Simulation summary

* La2O [P4/mmm], (110) surface, 12.8 Å film: r²SCAN+SOC (remark: doubtful: it includes the strain energy of another functional's geometry) surface energy per unit area 0.69 J m-2
* RhAu8 [I4/mmm, no. 139], (1 0 0) surface, 8.6 Å film: PET-OMat-S (machine-learned potential) surface energy per unit area 0.96 J m-2
* TaNbN [P2_1/m, no. 11], (0 1 0) surface, 9.3 Å film: optB88-vdW surface energy per unit area 2.92 J m-2
* In2GaP2As [I-4m2, no. 119], (1 0 0) surface, 6.1 Å film: PBEsol surface energy per unit area 0.71 J m-2
* SrAg4Ge2 [Cmmm], (100) surface, 4.4 Å film: PET-OMat-S (machine-learned potential) surface energy per unit area 0.76 J m-2
* Bi3SbTe2 [C2/c], (010) surface, 7.0 Å film: r2SCAN surface energy per unit area 0.34 J m-2
* Ti5As2S [Pbam, no. 55], (0 1 0) surface, 15.1 Å film: rMS-RPBEl (remark: doubtful: it includes the strain energy of another functional's geometry) surface energy per unit area 1.93 J m-2
* Cu2HfS2Se [C2/m], (100) surface, 9.2 Å film: r2SCAN surface energy per unit area 0.34 J m-2
* RbNaHgF6 [P312], (11-20) surface, 8.8 Å film: PBEsol surface energy per unit area 0.23 J m-2
* RuIr [I41/amd], (110) surface, 8.1 Å film: PBEsol surface energy per unit area 3.40 J m-2
* Sc2HfPd3Ge3 [Amm2, no. 38], (0 1 0) surface, 11.6 Å film: vdW-DF3-opt2 (remark: doubtful: it includes the strain energy of another functional's geometry) surface energy per unit area 1.88 J m-2
* LaZnPS [R-3m, no. 166], (11-20) surface, 8.6 Å film: r2SCAN surface energy per unit area 0.52 J m-2
* Li2TiN2 [P-3m1], (11-20) surface, 4.6 Å film: PET-OMat-S (machine-learned potential) surface energy per unit area 1.86 J m-2
* Sn2Te5 [C2/m], (010) surface, 8.6 Å film: BEEF-vdW (remark: doubtful: it includes the strain energy of another functional's geometry) surface energy per unit area 0.32 J m-2
* Ta2WGe3Si3 [C2], (001) surface, 19.8 Å film: PET-MAD-S 1.6 (machine-learned potential) surface energy per unit area 1.81 J m-2
* CoNi2Cu5 [R3m, no. 160], (11-20) surface, 5.0 Å film: r²SCAN+rVV10 (remark: doubtful: it includes the strain energy of another functional's geometry) surface energy per unit area 2.40 J m-2
* TaZn3 [P63/mmc], (0001) surface, 6.7 Å film: r2SCAN surface energy per unit area 1.97 J m-2
* bismuth niobate [C2/c, no. 15], (0 1 0) surface, 16.8 Å film: r2SCAN surface energy per unit area 0.89 J m-2
* Ta2W3 [R-3m, no. 166], (0001) surface, 13.9 Å film: PET-OMat-S (machine-learned potential) surface energy per unit area 3.67 J m-2
* Li4UO5 [I4/m, no. 87], (1 1 0) surface, 14.2 Å film: PET-OMat-S (machine-learned potential) surface energy per unit area 0.46 J m-2
* Pd3Cu [P6_3/mmc, no. 194], (0001) surface, 4.4 Å film: LDA (remark: doubtful: it includes the strain energy of another functional's geometry) surface energy per unit area 1.82 J m-2
* Cd2OSe [Cmc2_1, no. 36], (1 1 0) surface, 3.6 Å film: HSE06 (remark: doubtful: it includes the strain energy of another functional's geometry) surface energy per unit area 0.21 J m-2
* V3Mo [Cmcm, no. 63], (0 1 0) surface, 16.8 Å film: PBEsol surface energy per unit area 2.83 J m-2
* In2SeS [Pmn2_1, no. 31], (1 1 0) surface, 7.6 Å film: HSE12 (remark: doubtful: it includes the strain energy of another functional's geometry) surface energy per unit area 0.48 J m-2